| Crystal | Symmetry | Theory | Optical permittivity ε_opt | Refractive index n | Optical birefringence | sub-gap reflectivity R | Optical polarizability [Å³ per formula unit] |
|---|---|---|---|---|---|---|---|
| B3 Bi1 F12 | P6₃/m, #176 | HSE06 | 2.07 | 1.44 | 0.030 | 0.032 | 12.5 |